{"compound": "cubic Ir", "space_group": "Fm-3m, #225", "system": "freestanding 0.68-nm-thick (110)-oriented thin film, 5 atomic layers, with 9.5 F atoms/nm² adsorbed in an ordered layer on the top face, 300 K, current along [001]", "method": "r²SCAN", "remark": "not checked against measurements; magnetic here, unlike the bulk, perhaps spuriously; functionals differ widely on its moments", "G_ball/W (ΔEF = -0.2 eV) [G₀/nm]": 7.97, "G_ball/W (ΔEF = -0.1 eV) [G₀/nm]": 7.93, "G_ball/W (ΔEF = +0.1 eV) [G₀/nm]": 8.16, "G_ball/W (ΔEF = +0.2 eV) [G₀/nm]": 7.92}